- atomic iodine on Ru(0001) at a preadsorbed ethylbenzene coverage of 1.3 nm⁻², 1.59 nm² cell, PhEt: ethylbenzene: rev-vdW-DF2 shortest bond from adsorbate I to surface Ru 2.72 Å